crystal & space group & functional & L* (CIELAB colour) & a* value & CIE 1976 b* coordinate & colour coordinate C* (CIELAB) \\
\hline
Sr$_{3}$MgAl & Cmcm, #63 & DFT (r2SCAN) & 77 & 2 & -3 & 3 \\
Hf$_{10}$AuSn$_{7}$ & P-31m, #162 & DFT (r2SCAN) & 74 & 1 & 1 & 2 \\
Pt$_{2}$GaSn & P2$_{1}$/m, #11 & DFT (r2SCAN) & 78 & 2 & 4 & 5 \\
Sr$_{6}$In$_{2}$Ga & Fmmm, #69 & DFT (r2SCAN) & 82 & 0.00 & 18 & 18 \\
WRh$_{3}$Ir$_{2}$ & Pmmn, #59 & DFT (r2SCAN) & 85 & 0.00 & 1 & 1 \\
Hf$_{6}$AuGa & Pm-3, #200 & DFT (r2SCAN) & 85 & -2 & 7 & 7 \\
Sc$_{3}$Zn$_{2}$Ga$_{4}$ & C2/m, #12 & DFT (r2SCAN) & 75 & 1 & 2 & 2 \\
Y$_{3}$Pd$_{3}$Ga$_{2}$ & Cmcm, #63 & DFT (r2SCAN) & 83 & -3 & 22 & 22 \\
Sr$_{2}$Rh$_{12}$P$_{7}$ & P-3, #147 & DFT (r2SCAN) & 77 & 1 & 0.00 & 1 \\
HfZr$_{2}$InC & P4/mmm, #123 & DFT (r2SCAN) & 75 & 1 & -11 & 11 \\
Ca$_{2}$BN$_{2}$ & I4/mmm, #139 & DFT (r2SCAN) & 64 & -23 & 27 & 35 \\
LaPtGeO & P4/nmm & DFT (r2SCAN) & 66 & -8 & -3 & 8 \\